{"compound": "otherwise H-terminated (110) face of diamond", "system": "reaction SiH3* → SiH2* + H* (decomposition of an adsorbed fragment; the group's H moves to a surface C atom that is bonded to its site) at two bonded surface atoms (C-SiH3 and bare C), 1.07 nm² surface cell", "method": "r²SCAN+rVV10", "remark": "the reference surface relaxed to a lower form", "newly formed H–C bond distance in the final state [Å]": 1.10}